DFT results

Calculations on a germanium vacancy close to the Ge(001)/SiO2 interface (0.8 Å into the Ge from interface 1, at a site bonded to 2 Ge + 2 O, Fermi level at the VBM of Ge, against Ge) with r2SCAN meta-GGA (remark: one site in one model; includes a wider rearrangement of the stack; not converged with the cell's size; not checked against measurements) yield a ΔE_f, charge state 0 of 2.28 eV.
Calculations on adsorbed Al(CH3CH(CH2)CH3)Cl on NiAl(100) with Al termination with r2SCAN+rVV10//rev-vdW-DF2 (remark: the same calculation in rev-vdW-DF2 missed its lab check) yield a formation energy referenced to solid Al and gas-phase CH4, HCl and H2 of -0.01 eV.
With optB88-vdW//rev-vdW-DF2, we obtain for SiF3 adsorbed on the Co/Si-terminated CoSi2(110) surface (remark: the same calculation in rev-vdW-DF2 missed its lab check) a formation energy w.r.t. HF(g) + SiH4(g) + H2(g) of -4.78 eV.
Calculations on interstitial H near the interface of amorphous Al2O3 on monolayer WSe2 (0.4 Å into the monolayer WSe2 from interface 2, bonded to 1 O at charge +1, bonded to 1 Al at charge -1, Fermi level at the VBM of monolayer WSe2, against H2 molecules) with r2SCAN+rVV10 (remark: one site in one model; includes a wider rearrangement of the stack; not converged with the cell's size; not checked against measurements) yield a ΔE_f, charge state -1 of 1.80 eV.
Calculations on CH2N adsorbed on the Si-terminated Mo3Si(110) surface precovered with 17.7 Si atoms/nm² (supercell area of 1.35 nm²) with rev-vdW-DF2 (remark: this method missed its lab check on clean surfaces; the surface itself rearranges; the layer rearranges into a higher form than its reference, and a lower one may exist; the search may have missed a lower arrangement of the layer) yield a formation energy w.r.t. CH4(g) + NH3(g) + H2(g) of 0.91 eV and an adsorption energy penalty vs. the clean surface (positive = weaker binding) of -0.06 eV.
With RPBE//rev-vdW-DF2, we obtain for CHOH on the DMBD-covered Ru(0001) surface (1.3 DMBD nm⁻²) (1.59 nm² cell, dmbd: 2,3-dimethylbutadiene) (remark: the same calculation in rev-vdW-DF2 missed its lab check on clean surfaces; an adsorbed state may be short-lived) a formation energy w.r.t. CH4(g) + H2O(g) + H2(g) of 2.08 eV.
With HISS, we obtain for interstitial O near the a-HfO2/a-In2O3 interface (a-In2O3, 6.8 Å from interface 1, neighbours 1 In + 2 O at q = +2, 4 In at q = -2, E_F = VBM of a-In2O3, μ from the O2 molecule) (remark: one site in one model; includes a wider rearrangement of the stack; the defect moves or rebonds away from this site; not converged with the cell's size; its depth differs with its charge; not checked against measurements) a ΔE_f, charge state -1 of 4.19 eV.
Calculations on a germanium vacancy close to the Ge(001)/GeO2 interface (0.9 Å into the Ge from interface 1, at a site bonded to 2 Ge + 2 O, Fermi level at the VBM of Ge, against Ge) with HISS (remark: one site in one model; the defect moves or rebonds away from this site; not converged with the cell's size; not checked against measurements) yield a ΔE_f, charge state -4 of 6.03 eV.